Calculated properties

With r2SCAN+rVV10, we obtain for the reaction [C4H9S]* + MoOF4 → F* + [C4H9S]MoOF3* at a full inhibitor layer of butanethiol (bound by BuSH → C4H9S* + ½ H2; 5.6 per nm²), less one molecule per cell, on TiN(100) (clean surface) (1.78 nm² cell) (remark: not checked against measurements; from a constrained structure, not a true saddle; the reference layer relaxed to a lower form; the top may be a constrained point on the way into the layer) a transition-state energy relative to the separated reactants of -0.50 eV.